Simulation summary

| compound | system | functional | remark | result |
|---|---|---|---|---|
| Si(CH3)2(OC(CF3)(CHC(CF3)(O)))* → Si(CH3)(OC(CF3)(CHC(CF3)(O)))* + CH3* on the Ir(111) surface | - | optB88-vdW//rev-vdW-DF2 | not checked against measurements | reaction energy with each species adsorbed separately -0.33 eV |
| amorphous TiO2 surface with an OH density of 4.1 nm⁻² | reaction O-H* + MoO2Cl2 → O-MoO2Cl* + HCl at a full inhibitor layer of butylphosphonic acid (bound by BuPO3H2 + OH* → PC4H10O3* + H2O; 3.4 per nm²), 1.46 nm² cell | optB88-vdW//r²SCAN+rVV10 | not checked against measurements; one patch of a glass that a learned potential made; the separated products may be too high | ΔE_rxn (separated reactants → separated products) 1.84 eV |
| the reaction Ir(acac)* → Ir* + acac* on Si-terminated IrSi(011) (axes b < a < c) | acac: acetylacetonate | optB88-vdW//rev-vdW-DF2 | this method puts whole depositions too far uphill | reaction energy with each species adsorbed separately 0.24 eV |
| amorphous Si3N4 with 4.3 NH2 and 4.3 NH per nm² | reaction [C2H3O2]* + WF6 → F* + [C2H3O2]WF5 at a full inhibitor layer of acetic acid (bound by AcOH + NH2* → C2H3O2* + NH3; 4.3 per nm²), less one molecule per cell,, 1.16 nm² cell | r²SCAN+rVV10 | not checked against measurements; its edge-sharing tetrahedra may be unusually reactive; one patch of a glass that a learned potential made; the by-product is still bonded; the slab has a lower form | E_rxn (isolated reactants to intermediate, byproduct retained) -0.94 eV |
| reaction MoCl4* + Si* → MoCl3* + SiCl* on Si-terminated hexagonal MoSi2(10-11) | - | RPBE//rev-vdW-DF2 | this method puts whole depositions too far uphill; the surface itself rearranges | reaction energy with each species adsorbed separately -0.85 eV |
| elementary step CCHCHCC* → CHCC* + CHC* on NiAl(110) with mixed Al/Ni termination | - | optB88-vdW//rev-vdW-DF2 | not checked against measurements | reaction energy with each species adsorbed separately 0.88 eV |
| elementary step SiHOC(CH3)(CHC(CH3)(O))* → SiOC(CH3)(CHC(CH3)(O))* + H* over the Ni/Si-terminated NiSi(111) slab | - | RPBE//rev-vdW-DF2 | not checked against measurements; the surface itself rearranges | reaction energy with each species adsorbed separately -0.61 eV |
| detachment of acac from BH2 in BH2OC(CH3)(CHC(CH3)(O))* on Ru(10-11), with both fragments remaining adsorbed | acac: acetylacetonate | RPBE//rev-vdW-DF2 | not checked against measurements | reaction energy with each species adsorbed separately -0.24 eV |
| non-crystalline Zr2Al2O7 | reaction Al-O + H2O → Al-OH + H-O of one molecule with one Al-O bond, at one 1.81 Å bond picked for a low transition state, with the attacked Al bonded to 5 O, and the leaving O to 1 Al and 2 Zr at angles of 101° and 125° to the bond | r²SCAN+rVV10 | this method missed its lab check on reaction energies; a learned potential made the glass; other bonds change too; the search is unsure in glasses with a metal; the attacked bond doesn't fully break | ΔEr with respect to the isolated gas molecule and the empty glass host (exothermic if < 0) -0.19 eV |
| SiF3N(CH3)2(ads) → N(CH3)2(ads) + SiF3(ads) on CoSi2(111) with Si termination | - | optB88-vdW//rev-vdW-DF2 | not checked against measurements | reaction energy with each species adsorbed separately -0.54 eV |
| dissociation of adsorbed N2H4 into adsorbed NH2NH and H on CH2CHCH2-precovered Rh(111) (2.0 CH2CHCH2 per nm²) | 1.01 nm² cell | RPBE//rev-vdW-DF2 | not checked against measurements | reaction energy with each species adsorbed separately -0.14 eV |
| SiH3SiH2SiH2* → SiH2SiH2* + SiH3* on Ni-terminated δ-Ni2Si(100) (lattice parameters b < a < c) | - | r²SCAN+rVV10//rev-vdW-DF2 | not checked against measurements; an adsorbate has partly split | reaction energy with each species adsorbed separately -0.84 eV |
| amorphous Al2O3 surface with an OH density of 7.2 nm⁻² | reaction CF3COOH → O2CCF3* + H*, 1.11 nm² cell | optB88-vdW//r²SCAN+rVV10 | not checked against measurements; one patch of a glass that a learned potential made; other bonds change too; the product is barely a minimum; the slab has a lower form | reaction energy from the separated reactants to the adsorbed products -1.29 eV |
| surface reaction Al(CH3)3(ads) + MoO2Cl2(ads) → Al(CH3)3Cl(ads) + MoO2Cl(ads) on Mo(321) | - | RPBE//rev-vdW-DF2 | this method puts whole depositions too far uphill | reaction energy with each species adsorbed separately 0.79 eV |
| bare Cu(111) | reaction Hf(NMe2)4 → Hf(NMe2)3* + NMe2* (Hf(NMe2)4 = tetrakis(dimethylamido)hafnium) at a full inhibitor layer of thiophene (bound by thiophene → C4H3S* + ½ H2; 4.7 per nm²), less one molecule per cell,, 1.48 nm² cell | r²SCAN+rVV10 | not checked against measurements; a surface atom is drawn up, over an unknown barrier; the inhibitors move aside, over an unknown barrier | reaction energy from the separated reactants to the adsorbed products 1.06 eV |
| surface reaction SiCl3CH3_ads → SiCl2CH3_ads + Cl_ads on single-crystal Ni(111) | - | optB88-vdW//rev-vdW-DF2 | not checked against measurements | reaction energy with each species adsorbed separately -1.26 eV |
| reaction NiCp(NO)* → Ni(cyclo[CCHCHCHCH])(NO)* + H* on Si-terminated NiSi2(111) | - | rev-vdW-DF2 | this method puts whole depositions too far uphill | reaction energy with each species adsorbed separately -0.26 eV |
| amorphous Ta2O5 surface with an OH density of 4.7 nm⁻² | reaction O-H* + Ru(EtCp)2 → O-Ru(EtCp)* + EtCpH (Ru(EtCp)2 = bis(ethylcyclopentadienyl)ruthenium) at a full inhibitor layer of aniline (bound by aniline + OH* → C6H6N* + H2O; 3.9 per nm²), less one molecule per cell,, 1.27 nm² cell | optB88-vdW//r²SCAN+rVV10 | not checked against measurements; one patch of a glass that a learned potential made; the slab has a lower form | reaction energy from the separated reactants to the adsorbed products -0.09 eV; ΔE_rxn (separated reactants → separated products) 1.87 eV |
| reaction HCl* → Cl* + H* on Co/Si-terminated CoSi(100) precovered with 8.5 Cl per nm² | 1.17 nm² cell | r²SCAN+rVV10//rev-vdW-DF2 | not checked against measurements; the surface itself rearranges; the layer rearranges into a higher form than its reference, and a lower one may exist; the slab's lower magnetic state isn't used | reaction energy with each species adsorbed separately 0.29 eV |
| non-crystalline SiCN hydrogenated to 39 at.% H (cell formula Si36N22C28H54) | reaction Si-C + HF → Si-F + H-C of one molecule with one Si-C bond, at one 1.89 Å bond picked for a low product, with the attacked Si bonded to 1 H, 1 N and 2 C, and the leaving C to 1 H and 3 Si at angles of 90°, 110° and 146° to the bond | r²SCAN on r²SCAN+rVV10 geometries | the same calculation in r2SCAN+rVV10 missed its lab check on reaction energies; the glass is a bond-switching model | ΔEr with respect to the isolated gas molecule and the empty glass host (exothermic if < 0) -2.54 eV |
| CHCCHO(a) → HCO(a) + CHC(a) on the cobalt (0001) surface | - | r²SCAN+rVV10//rev-vdW-DF2 | not checked against measurements | reaction energy with each species adsorbed separately 0.57 eV |
| reaction SiI* → I* + Si* on Si-terminated C49-TiSi2(021) (axes a < c < b) | - | optB88-vdW//rev-vdW-DF2 | not checked against measurements | reaction energy with each species adsorbed separately -0.33 eV |
| elementary step HI(ads) + Br(ads) → HBr(ads) + I(ads) on W(110) | - | rev-vdW-DF2 | not checked against measurements | reaction energy with each species adsorbed separately 0.10 eV |
| Cl/Si0.5Ge0.5(100)-(2×1) (two Cl per dimer, one on each atom) | reaction Cl* + SiH4 → H* + SiH3Cl, 1.22 nm² cell | rev-vdW-DF2//r²SCAN+rVV10 | not checked against measurements; one random arrangement of the alloy | reaction energy from the separated reactants to the adsorbed products -0.12 eV; ΔE_rxn (separated reactants → separated products) -0.18 eV |
| SiICH3(ads) → CH3(ads) + SiI(ads) on TaSi2(10-12) with Si termination | - | RPBE//rev-vdW-DF2 | not checked against measurements | reaction energy with each species adsorbed separately -0.36 eV |
| clean (100)-oriented TiN surface | reaction CHO2* → H* + CO2 at a full inhibitor layer of HCOOH (bound by HCOOH → CHO2* + ½ H2; 5.6 per nm²), 1.78 nm² cell | RPBE//r²SCAN+rVV10 | r2SCAN+rVV10 missed its lab check on layers' densities and losses | E_rxn, adsorbed final state 1.82 eV; overall reaction energy to the desorbed, non-interacting products 1.85 eV; energy required to desorb the gaseous product 0.03 eV |
| non-crystalline SiC hydrogenated to 42 at.% H (cell formula Si40C44H60) | reaction Si-H + NH3 → Si-NH2 + H2 of one molecule with one Si-H bond, lowest found in a search over such bonds | PBE0-D3(BJ) on r²SCAN+rVV10 geometries | the same calculation in r2SCAN+rVV10 missed its lab check on reaction energies; the glass is a bond-switching model | energy change on reaction (starting from the free gas and the empty glass, by-product lost to the gas phase, negative if energetically favoured) -0.39 eV |
| phosphosilicate glass with one P to eight Si (modelled as Si32P4O74) | reaction P=O + NH3 → P(NH2)-OH of one molecule with one P=O bond, at one 1.45 Å bond picked as typical, with the attacked P bonded to 4 O, and the double bond's O to 1 P | rev-vdW-DF2 on r²SCAN+rVV10 geometries | the same calculation in r2SCAN+rVV10 missed its lab check on reaction energies; the glass is a bond-switching model; other bonds change too | ΔEr with respect to the isolated gas molecule and the empty glass host (exothermic if < 0) 0.47 eV |
| CH3C* → CH2C* + H* on the Si-terminated NbSi2(10-12) surface | - | optB88-vdW//rev-vdW-DF2 | not checked against measurements | reaction energy with each species adsorbed separately 0.10 eV |
| clean m-HfO2(-111) | ligand transfer O* + CF4 → O-CF3* + F*, which hands F to a top Hf atom (originally bonded to 6 O), 1.31 nm² cell | rev-vdW-DF2//r²SCAN+rVV10 | not checked against measurements; the ligand ends on another atom | reaction energy from the separated reactants to the product, at the best site found -2.33 eV |
| otherwise Cl-terminated Ge(001)-(2×1) | reaction H* + H* → H2(g) (recombinative desorption) at the two atoms of one dimer (Ge-H and Sn-H), 2.56 nm² cell | rev-vdW-DF2//r²SCAN+rVV10 | not checked against measurements; the surface rearranged as it relaxed | energy change of reaction, final state = separated products 0.51 eV; energy of reaction to the adsorbed products (desorption not included) 0.41 eV; energy of desorption of the gaseous product 0.11 eV |
| clean Si0.75Ge0.25(001)-(2×1) surface of a layer commensurate with the silicon lattice (−1.0% in-plane strain) | reaction BH3(g) → BH2* + H* (dissociative adsorption; BH2 goes to the Ge atom and H to the Si atom) at the two atoms of one dimer (bare Si and bare Ge), 2.36 nm² cell | rev-vdW-DF2//r²SCAN+rVV10 | not checked against measurements; one random arrangement of the alloy; other bonds change too | energy of the product relative to the separated reactants -1.60 eV |